Simulation summary

Q: What does HSE06 give for interstitial Au in α-Al2O3 in R-3c (charge 0, spin 1/2, about C1 symmetry, nucleus: Au with 3 O at 2.13 to 2.23 Å and 4 Al at 2.28 to 2.41 Å, part of the defect and with the most spin) (remark: transition-metal guests' couplings missed their lab check; this charge is never the stable one)?
A: The smallest-magnitude principal value of the ¹⁹⁷Au hyperfine tensor is 1856 MHz, the intermediate-magnitude principal value of the ¹⁹⁷Au hyperfine tensor is 1858 MHz, the largest-magnitude ¹⁹⁷Au hyperfine A-tensor eigenvalue is 1864 MHz and the ¹⁹⁷Au isotropic hyperfine coupling from core spin polarization is 10.7 MHz.